{"formula": "RuCuAl4", "sg": "P4/nmm", "case": "-2% biaxial strain in the (001) plane", "xc": "PBE", "lowest optical-branch frequency at the BZ center (negative for an imaginary mode) [1/cm]": 63.09}
{"formula": "CoFeNi2", "sg": "P4mm, #99", "xc": "MEAM (force field)", "GH [GPa]": 74.19, "Hill-averaged Young's modulus [GPa]": 197.1, "C11 [GPa]": 348.3, "C12 [GPa]": 82.92, "C13 [GPa]": 147.4, "C33 [GPa]": 274.7}
{"formula": "fluorite-type cobalt disilicide", "xc": "PW91", "average DOS within approximately ±0.2 eV of the Fermi level [states/eV per atom]": 0.355, "avg. Fermi velocity vF [10⁵ m/s]": 7.341}
{"formula": "Mg2PdZn", "sg": "P4/mmm, #123", "case": "+1% uniaxial strain parallel to [001]", "xc": "revTPSS", "remark": "doubtful", "avg. Fermi velocity vF [10⁵ m/s]": 9.380}
{"formula": "RhCo", "sg": "R-3m, #166", "xc": "PET-OMat-S (machine-learned potential)", "relative total energy (P-3m1 phase taken as zero) [meV/atom]": 1.77}
{"formula": "Hf2ZrWN4", "sg": "P2/m, #10", "xc": "PET-OMat-S (machine-learned potential)", "remark": "without LO-TO splitting", "highest phonon wavenumber at q = 0 (without LO–TO splitting) [1/cm]": 556}
{"formula": "rhombohedral antimony", "case": "under +4.5% shear between [0001] and [1-100]", "xc": "PBEsol", "remark": "doubtful: the k-mesh, or the interpolation on it, may be too coarse", "average DOS within approximately ±0.2 eV of the Fermi level [states/eV per atom]": 0.112}
{"formula": "ordered Sn0.1Si0.9", "sg": "Cm, #8", "xc": "GFN1-xTB (tight binding)", "hole conductivity effective mass (directional harmonic mean) [mₑ]": 0.263}
{"formula": "chalcopyrite BeSiAs2", "xc": "PBEsol", "remark": "without LO-TO splitting", "highest phonon wavenumber at q = 0 (without LO–TO splitting) [1/cm]": 559}
{"formula": "MgNi2O4", "sg": "Fd-3m", "case": "spins ferromagnetic", "xc": "HSE06", "calculated energy gap [eV]": 0.00}
{"formula": "GeScSb3S7", "sg": "P3m1, #156", "xc": "B3LYP", "calculated direct band gap [eV]": 1.599}
{"formula": "PbSnSSe", "sg": "Pmm2", "case": "+3% shear strain between [010] and [100]", "xc": "PBEsol", "calculated energy gap [eV]": 0.00}